gaseous PhCHO⁺, doublet, cation of: benzaldehyde
functional: ωB97X-D3(BJ)
charge on the O atom from Hirshfeld population analysis (HPA): -0.16 e
min. signed Hirshfeld charge on one CH unit: 0.11 e
highest q_Hirshfeld among the CH groups: 0.25 e
charge from Hirshfeld population analysis on the C atom with no H attached: 0.06 e
Hirshfeld spin population on the O atom: 0.06
lowest CH group spin population (Hirshfeld): -0.01

gaseous HOF⁺, doublet, cation of: hypofluorous acid
functional: ωB97X-D3(BJ)
charge on the O atom from Hirshfeld population analysis (HPA): 0.35 e
charge on the H atom from Hirshfeld population analysis (HPA): 0.35 e
charge on the F atom from Hirshfeld population analysis (HPA): 0.30 e
Hirshfeld spin population on the O atom: 0.68
Hirshfeld spin population on the H atom: 0.01
Hirshfeld spin population on the F atom: 0.31

gaseous OF, name: oxygen monofluoride
functional: ωB97X-D3(BJ)
charge on the O atom from Hirshfeld population analysis (HPA): -0.01 e
charge on the F atom from Hirshfeld population analysis (HPA): 0.01 e
Hirshfeld spin population on the O atom: 0.83
Hirshfeld spin population on the F atom: 0.17